According to r²SCAN, the (10-10) surface of fully lithiated graphite (LiC<sub>6</sub>) (14.9 Å film) has a surface energy of 4.01 J/m2. According to GGA-PBEsol, a rhombohedral ordered Hf<sub>0.5</sub>Zr<sub>0.5</sub>C(10-10) slab (#166) (4.7 Å film) has a surface energy of 4.21 J/m2. According to r²SCAN, rhombohedral Si<sub>2</sub>CGe (#160) has a density of states within about 0.4 eV of the Fermi level of 0.081 states/eV per atom and a highest zone-centre vibration of the computed cell of 743.1 cm⁻¹. According to GGA-PBE, a rhombohedral AlInPAs(11-20) slab (#160) (8.2 Å film) has an electron affinity of 4.12 eV. At the LDA level, monoclinic Ga<sub>2</sub>PN (#12) shows a density of states within about 0.4 eV of the Fermi level of 0.071 states/eV per atom. According to revTPSS, a neutral oxygen vacancy in trigonal CaSbAsO<sub>6</sub> (#149) (27-atom cell) has a calculated widest gap near the Fermi level of 2.223 eV and a calculated gap between filled and empty levels of 2.223 eV. According to GGA-PBEsol, a neutral Al-on-Ga antisite in Al2GaP2As (Imm2) (30-atom cell) has a mean outward shift of the defect site's first shell of neighbours of 0.004 Å and a largest shift of a host atom of 0.007 Å. According to GGA-PBEsol, neutral oxygen at an interstitial site in cubic Ir<sub>3</sub>Mo (#221) (32-atom cell, Ir-rich) has a formation energy of 2.06 eV. At the GGA-PBEsol level, Ga5P2As3 (Imm2) shows a volume of 21.6 Å³/atom. At the r²SCAN level, monoclinic Al<sub>2</sub>Sc<sub>3</sub>InN<sub>6</sub> (#8) (remark: doubtful: it includes the strain energy of another functional's geometry) shows a formation energy of -1.47 eV/atom. According to LDA, monoclinic NiAsSe<sub>3</sub> (#12) has a volume of 20.3 Å³/atom. According to GGA-PBEsol, monoclinic Ge<sub>2</sub>BiSbSe<sub>5</sub> (#8) has a mean distance from Se to its 4 nearest neighbours of 2.820 Å. According to revPBE, a (0001) film of cobalt metal (about 14 Å thick) has a work function of 4.81 eV. According to HSE06@PBE, an orthorhombic Al<sub>2</sub>Ga<sub>3</sub>P<sub>2</sub>As<sub>3</sub>(100) slab (#44) (4.0 Å film) has a calculated smallest direct gap of 2.567 eV. According to LDA, cubic Au<sub>3</sub>AgMg<sub>4</sub> (#229) has a formation energy of -0.55 eV/atom. At the SevenNet-0+D3(BJ) (machine-learned potential) level, cubic PbCs<sub>2</sub>GeCl<sub>6</sub> (#225) shows an elastic Debye temperature of 166.2 K. According to LDA, a cubic nickel disilicide(111) slab (#225) (9.3 Å film) has a work function of 4.58 eV. In experiments on NiSi2 (Fm-3m), the work function is 5.03 eV. According to PET-MAD-S 1.6 (machine-learned potential), Bi4Se3SI4 (Pm) has a formation energy of -0.57 eV/atom. According to GGA-PBEsol, S substituting for Cl in Sr2H2ClBr (P4mm) (1 in 4) has a substitution energy of 2.78 eV. At the LDA level, a rhombohedral CuAgSrSi(11-20) slab (#160) (4.2 Å film) shows a surface energy of 1.03 J/m2. According to r²SCAN, neutral antisite titanium on the vanadium sublattice (site 1 of 2) in orthorhombic V<sub>2</sub>TiHfO<sub>8</sub> (#35) (24-atom cell) has a density of states within about 0.4 eV of the Fermi level of 0.257 states/eV per atom, a spin polarisation near the Fermi level of 99.79 %, a net spin moment of the cell of 3 μB and a largest spin moment on one atom of 1.106 μB. According to LDA, an arsenic-for-tellurium substitution (site 3 of 5) in monoclinic ordered MoSe<sub>0.75</sub>Te<sub>1.25</sub> (#8) (10% As) has a calculated gap between filled and empty levels of 0.000 eV. At the PBE+D3 level, neutral oxygen at an interstitial site in hexagonal Be<sub>3</sub>Na<sub>2</sub>S<sub>4</sub> (#187) (27-atom cell, from the pure elements) (remark: doubtful: it includes the strain energy of another functional's geometry) shows a formation energy of -2.35 eV. At the r²SCAN level, rhombohedral ordered Ta<sub>0.5</sub>Nb<sub>0.5</sub>C (#166) shows a density of states within about 0.2 eV of the Fermi level of 0.320 states/eV per atom and a mean Fermi velocity of 8.003 10⁵ m/s.